First-principles data

| formula | case | theory | remark | thermochemical threshold Eth(0 K) [eV] |
|---|---|---|---|---|
| gas-phase dissociative ionization Mo(CO)₅(py) + e⁻ → Mo(CO)₅⁺ + C5H5N + 2 e⁻ | py: pyridine | r2SCAN-D4//ωB97X-D3(BJ) | not checked against measurements | 9.94 |
| gas-phase dissociative electron attachment e⁻ + Mo(NtBu)Me → Mo(NtBu) + CH3⁻ | - | CCSD(T)//ωB97X-D3(BJ) | not checked against measurements; some of this molecule's thresholds have a large triples correction; a ground state's spin is unsure; spin-contaminated | 2.70 |
| gas-phase dissociative electron attachment e⁻ + Ga(OH)(Me-amd)2 → Ga(Me-amd)2 + OH⁻ | Me-amd: N,N'-dimethylacetamidinato | B2GP-PLYP-D3(BJ)//ωB97X-D3(BJ) | not checked against measurements | 2.90 |
| gas-phase ion-pair formation e⁻ + La(SMe)3 → La(SMe)2⁺ + SMe⁻ + e⁻ | - | CCSD(T)//ωB97X-D3(BJ) | not checked against measurements | 7.30 |
| the gas-phase dissociative electron attachment e⁻ + YCl2(NiPr2) → YCl(NiPr2) + Cl⁻ | - | PBE0-D3(BJ)//ωB97X-D3(BJ) | not checked against measurements | 1.88 |
| gas-phase dissociative electron attachment e⁻ + IrCp(NCMe) → IrCp⁻ + MeCN | NCMe: acetonitrile | ωB97M-V//ωB97X-D3(BJ) | not checked against measurements | 1.83 |
| gas-phase dissociative ionization e⁻ + CoCp(NMe3) → CoCp + NMe3⁺ + 2 e⁻ | - | r2SCAN-D4//ωB97X-D3(BJ) | not checked against measurements | 9.05 |
| gas-phase dissociative ionization e⁻ + P(NHMe)3 → P(NHMe)2 + NHMe⁺ (rearranged) + 2 e⁻ | - | PBE0-D3(BJ)//ωB97X-D3(BJ) | not checked against measurements | 9.22 |